Simulation summary

Q: What does DFT (r2SCAN) give for a neutral missing N atom in BaVN2 (P4/nmm) (N-rich chemical potentials)?
A: The formation energy is 2.4 eV.

Q: What does r2SCAN+rVV10 give for a neutral Ge vacancy in hexagonal Ge2Sb2Te5 (P-3m1) (Ge-rich)?
A: The formation energy is 0.5 eV.

Task: estimate the DFT (r2SCAN) result for a neutral missing O atom in CaIr2O6 (P-31m) (O-rich chemical potentials).
Answer: formation energy 3.0 eV

Task: estimate the DFT (r2SCAN) result for a neutral Sr vacancy in Sr2Ag2Sn (C2/c) (Sr-rich).
Answer: formation energy 1.9 eV

Task: estimate the DFT (r2SCAN) result for a neutral missing vanadium atom in TiVIr2 (Cmcm) (V-rich chemical potentials).
Answer: formation energy 2.7 eV

Task: estimate the DFT (r2SCAN) result for a neutral missing S atom in Y2GeS (I41/amd) (S-rich chemical potentials).
Answer: formation energy 5.1 eV

Task: estimate the DFT (r2SCAN) result for a neutral missing C atom in ThCoC2 (Amm2) (C-rich chemical potentials).
Answer: formation energy 1.9 eV

Task: estimate the r2SCAN+rVV10 result for a neutral missing Ge atom in Hg2GeTe4 (I-42m) (Ge-rich chemical potentials).
Answer: formation energy 1.3 eV